Simulation summary

Crystal & Theory & As-Si bond length to the leaving ligand in the reactant [Å] & Total Wiberg-Mayer bond order to the leaving ligand & Inverse compliance constant of the breaking bond [N/m] & Bader charge of the leaving ligand in the reactant [e] & Vertical electronic dissociation energy (unrelaxed fragments) [kJ/mol] \\
\hline
the gas-phase reaction As(SiMe3)Cl2 → AsCl2 + SiMe3 & PBE0-D3(BJ) & 2.411 & 0.86 & 143 & 0.57 & 269 \\